Simulation summary

We ran DFT-LDA on monoclinic InCd2CuSe4 [Cm] (+2% biaxial strain in the (010) plane) and found that its lowest Γ-point phonon frequency excluding acoustic modes (imaginary reported as negative) is 37.94 cm⁻¹. We ran DFT (PBEsol) on tetragonal ordered BeSn0.5Ge0.5P2 [I-4] and found that its formation enthalpy is -0.24 eV per atom. We ran PET-OMat-S (machine-learned potential) on tetragonal BiTi2 [I4/mmm] (remark: without LO-TO splitting) and found that its top zone-centre optical mode is 244 cm⁻¹. We ran PET-OMAD-S (machine-learned potential) on rhombohedral ordered Cd0.4Zn0.6S0.4Se0.6 [R3m] (-1% biaxial strain in the (11-20) plane) and found that its energy relative to the unstrained structure is 1.499 meV atom⁻¹ and its average in-plane normal stress (+ tensile, − compressive) is -1.042 GPa. We ran HSE06 hybrid DFT on Rh5Cd [P4/mmm] and found that its formation enthalpy is 0.00 eV per atom. Experiment gives Mg2GeSe4 (orthorhombic, Pnma) at ambient pressure a band gap of 2.02 eV (single crystal). We ran HSE06 hybrid DFT on cubic Mg2GeSe4 [Fd-3m] (at 1.5 GPa) and found that its theoretical VBM–CBM gap is 0.24 eV. We ran HSEsol on tetragonal Zn2Co3Ti [P4/mmm] and found that its average volume per atom is 11.5 Å^3/atom. When monoclinic NiCoIr2 [C2/m] (+0.75% uniaxial strain along [100]) is calculated with MACE-MPA-0 (machine-learned potential) (remark: without LO-TO splitting), the top zone-centre optical mode is 221 cm⁻¹.